When the Hf(OH)2I2 + H2O → Hf(OH)3I + HI TS (protolysis, gas phase) (singlet PES) is calculated with ωB97X-D3(BJ), the d(H–I) of the forming bond is 1.70 Å and the Mayer bond order of the forming H-I bond is 0.78.

When a primary B recoil in boron nitride (BN) (h-BN structure, bonded to 3 N, 192-atom cell, 0 K, r2SCAN+rVV10 lattice parameters, PKA direction [-1 0.31 0.69 0.57] in four-index notation, 47° off-bond, 0.8 Å impact parameter on the N atom 4.0 Å ahead, individual trajectory, recoil energy 42.8 eV) is calculated with r2SCAN meta-GGA (remark: not checked against measurements; run without spin, though a magnetic state lies lower), the total formation energy of the relaxed residual defects is 18.34 eV.